Calculated properties

With r2SCAN on r2SCAN+rVV10 geometries, we obtain for a surface O atom (bonded to Si, and to W of the adsorbate; 0.3 Å below the adsorbate-free surface's top heavy atom) beside the adsorbed product of the step O-WCl4* + H2O → O-WCl3(OH)* + HCl (earlier: WCl5 binds at O-H and loses Cl as HCl) on α-cristobalite SiO2(101) surface with 4.9 single silanol groups per nm² (surface coverage 0.61 nm⁻²) (remark: the product may have lower forms) an O Bader charge (ground state) of -1.32 e and a q_Bader(O) with the core hole (hole charge included) of -0.81 e.